According to r²SCAN, Ni12ZnGa3 in P4/mmm has a volume per atom of 11.1 Å3/atom.
At the r2SCAN+rVV10 level, KPuSn2Cl8 in P-1 shows a volume per atom of 30.4 Å3/atom.